Calculated properties

1. MgCo₂Si (Fm-3m): BEEF-vdW C44 102.0 GPa, Poisson's ratio νH in the Hill approximation 0.273, longitudinal sound velocity vl (polycrystalline) 6.808 km/s, S-wave velocity of the polycrystalline material 3.807 km/s, Debye temperature from elastic constants 556.5 K